{"formula": "InNiBi", "sg": "No. 216", "case": "(110) slab, 4.5 Å slab", "xc": "r²SCAN", "near-Fermi-level density of states (DOS, window half-width ≈ 0.2 eV) [states/eV per atom]": 0.450}
{"formula": "Ni3Ga2Al", "sg": "P-3m1", "case": "(10-10) surface, 10.5 Å film", "xc": "r²SCAN+rVV10", "near-Fermi-level density of states (DOS, window half-width ≈ 0.2 eV) [states/eV per atom]": 0.485}
{"formula": "Hf5Te4", "sg": "No. 87", "case": "(110) slab, 15.0 Å slab", "xc": "N12", "near-Fermi-level density of states (DOS, window half-width ≈ 0.2 eV) [states/eV per atom]": 0.562}
{"formula": "CuBi", "sg": "No. 51", "case": "2D sheet, 2-layer slab", "xc": "BEEF-vdW", "remark": "doubtful", "near-Fermi-level density of states (DOS, window half-width ≈ 0.2 eV) [states/eV per atom]": 0.267}
{"formula": "Zr2NiCu", "sg": "No. 11", "xc": "HSEsol+SOC", "near-Fermi-level density of states (DOS, window half-width ≈ 0.2 eV) [states/eV per atom]": 0.479}
{"formula": "NbMo6", "sg": "No. 148", "xc": "r²SCAN+SOC", "near-Fermi-level density of states (DOS, window half-width ≈ 0.2 eV) [states/eV per atom]": 0.494}
{"formula": "TiRuRhZn", "sg": "No. 216", "case": "(110) slab, 8.5 Å slab", "xc": "GGA-PBEsol", "near-Fermi-level density of states (DOS, window half-width ≈ 0.2 eV) [states/eV per atom]": 0.632}
{"formula": "Zr4RhGe", "sg": "I422", "case": "(100) surface, 9.8 Å film", "xc": "r²SCAN", "near-Fermi-level density of states (DOS, window half-width ≈ 0.2 eV) [states/eV per atom]": 1.082}
{"formula": "FeNbGe2", "sg": "P4/nmm", "case": "(100) surface, 3.6 Å film", "xc": "HSE", "near-Fermi-level density of states (DOS, window half-width ≈ 0.2 eV) [states/eV per atom]": 0.309, "spin polarization near EF [%]": 2.70, "maximum atom-resolved spin moment [Bohr magnetons]": 2.723}
{"formula": "Ir2RhAl8", "case": "(001) film, about 11 Å thick (on the ordered crystal's own axes), with Ti for the outermost Al", "xc": "HSEsol", "near-Fermi-level density of states (DOS, window half-width ≈ 0.2 eV) [states/eV per atom]": 0.224, "spin polarization near EF [%]": 10.79, "maximum atom-resolved spin moment [Bohr magnetons]": 1.016}
{"formula": "MoPd3", "sg": "No. 166", "case": "(11-20) slab, 5.5 Å slab", "xc": "vdW-DF-cx", "near-Fermi-level density of states (DOS, window half-width ≈ 0.2 eV) [states/eV per atom]": 1.013}
{"formula": "Ni2ZrGe2", "sg": "No. 129", "case": "(100) slab, 7.6 Å slab", "xc": "TM", "near-Fermi-level density of states (DOS, window half-width ≈ 0.2 eV) [states/eV per atom]": 0.716}
{"formula": "TaZn3", "sg": "No. 194", "case": "(0001) slab, 20.0 Å slab", "xc": "optB86b-vdW", "remark": "doubtful", "near-Fermi-level density of states (DOS, window half-width ≈ 0.2 eV) [states/eV per atom]": 0.543}
{"formula": "Lu2SnCl2", "sg": "No. 164", "xc": "rev-vdW-DF2", "near-Fermi-level density of states (DOS, window half-width ≈ 0.2 eV) [states/eV per atom]": 0.250}
{"formula": "PtNiCu3", "sg": "No. 44", "xc": "GGA-PBEsol", "near-Fermi-level density of states (DOS, window half-width ≈ 0.2 eV) [states/eV per atom]": 0.699}
{"formula": "ScHfGe4", "sg": "Amm2", "case": "(010) surface, 3.8 Å film", "xc": "HSE", "near-Fermi-level density of states (DOS, window half-width ≈ 0.2 eV) [states/eV per atom]": 0.273}
{"formula": "RuZn2Si", "sg": "P63/mmc", "xc": "r²SCAN+SOC", "remark": "doubtful", "near-Fermi-level density of states (DOS, window half-width ≈ 0.2 eV) [states/eV per atom]": 0.367}
{"formula": "La4Sc", "sg": "No. 139", "case": "(110) slab, 10.2 Å slab", "xc": "GGA-PBEsol", "near-Fermi-level density of states (DOS, window half-width ≈ 0.2 eV) [states/eV per atom]": 1.872}
{"formula": "VRuNiGa", "sg": "No. 119", "case": "(100) slab, 7.6 Å slab", "xc": "r²SCAN", "near-Fermi-level density of states (DOS, window half-width ≈ 0.2 eV) [states/eV per atom]": 0.718}
{"formula": "SrZn2Sn2", "sg": "No. 11", "case": "(100) slab, 18.7 Å slab", "xc": "r²SCAN+rVV10", "near-Fermi-level density of states (DOS, window half-width ≈ 0.2 eV) [states/eV per atom]": 0.255}
{"formula": "Ru6Pt", "sg": "No. 12", "case": "(100) slab, 8.8 Å slab", "xc": "r²SCAN", "near-Fermi-level density of states (DOS, window half-width ≈ 0.2 eV) [states/eV per atom]": 1.230}
{"formula": "Ba5As2", "sg": "No. 15", "case": "(001) slab, 12.9 Å slab", "xc": "GGA-PBEsol", "near-Fermi-level density of states (DOS, window half-width ≈ 0.2 eV) [states/eV per atom]": 0.999}
{"formula": "YRh2Zn4", "sg": "No. 136", "case": "(100) slab, 7.4 Å slab", "xc": "BEEF-vdW", "remark": "doubtful", "near-Fermi-level density of states (DOS, window half-width ≈ 0.2 eV) [states/eV per atom]": 0.422}
{"formula": "Zr3SnN", "sg": "No. 63", "case": "(100) slab, 5.1 Å slab", "xc": "GGA-PBEsol", "near-Fermi-level density of states (DOS, window half-width ≈ 0.2 eV) [states/eV per atom]": 0.873}